Q: What does DFT-r2SCAN give for the (10-11) surface of YGa2Al (space group P-3m1)?
A: The work function is 3.8 eV.

Task: estimate the DFT-r2SCAN result for intermetallic TiNi14Al (space group P4/mmm, No. 123).
Answer: net moment 0.4 μB/atom

Task: estimate the the study of a defect in HSE06 (with r2SCAN's lattice and size correction) result for the H_{i} defect in Bi2TiTeO8 (space group P-1, No. 2).
Answer: interstitial hydrogen's donor level below the conduction-band bottom, by HSE06 0.39 eV, defect's acceptor level by HSE06, above the valence-band top 3.03 eV, defect's deepest level by HSE06, from the nearer band edge 0.39 eV and formation energy of interstitial H⁺ at the valence-band top, from H2 gas, by HSE06 -2.28 eV

Task: estimate the BEEF-vdW against the same mixture relaxed again result for ordered MoGe0.5Si1.5 (space group P4mm, No. 99) (compare: mixture).
Answer: energy in BEEF-vdW above the mixture of its competing phases 24 meV per atom

Q: What does r2SCAN+rVV10 give for the (001) surface of BaMg2AlSb3 (space group C2/m)?
A: The surface energy is 0.5 J/m2.

Q: What does DFT-PBEsol give for CsBC7 (space group P63/mmc, No. 194)?
A: The shear modulus is 58 GPa and the Young's modulus is 146 GPa.

Task: estimate the DFT-r2SCAN result for NaCaHO (space group Pm).
Answer: bulk modulus 54 GPa

Q: What does r2SCAN+D4 give for the (111) surface of Au5Bi2Sb4 (space group C2/c)?
A: The surface energy is 0.6 J/m2.

Task: estimate the DFT-HSE06 result for PbZnO2 (lead zinc oxide) (space group P3121, No. 152).
Answer: computed band gap 2.9 eV

Task: estimate the r2SCAN+rVV10 result for GdAg12Cd11ZnGa11Te36 (space group Cm) (remark: the magnetic order is undecided).
Answer: largest atomic moment 7.05 μB, magnetisation 0.04 T and lead of parallel spins over the best other order 0.0 meV per magnetic atom

Task: estimate the DFT-r2SCAN result for Ho2Co2Al (space group Immm).
Answer: shear modulus 33 GPa and Young's modulus 88 GPa

In the lab, CaSiF6 (phase not stated) shows a density of 2.66 g/cm³ (291 K).
Task: estimate the DFT-r2SCAN result for CaSiF6 (space group P4/nmm, No. 129).
Answer: density 2.85 g/cm³ and cohesive energy 5.16 eV/atom

Task: estimate the DFT-r2SCAN result for Ca2LaCu4O8 (space group P2/c).
Answer: energy of formation -1.9 eV/atom

Task: estimate the RPBE result for a (110)-oriented surface of FeAlCrO4 (iron aluminum chromium oxide) (space group Imma, No. 74).
Answer: adsorption energy of O by RPBE 0.51 eV, adsorption energy of CO by RPBE -0.71 eV and adsorption energy of O less that of CO by RPBE 1.22 eV

Q: What does r2SCAN+rVV10 give for EuAg2NiC16N12 (space group Pm, No. 6) (remark: the magnetic order is undecided)?
A: The largest atomic moment is 6.65 μB, the magnetisation is 0.18 T and the lead of parallel spins over the best other order is 0.0 meV per magnetic atom.

Q: What does DFT-r2SCAN give for Ag6MgF12 (silver magnesium fluoride) (space group R-3, No. 148)?
A: The energy of formation is -1.7 eV/atom.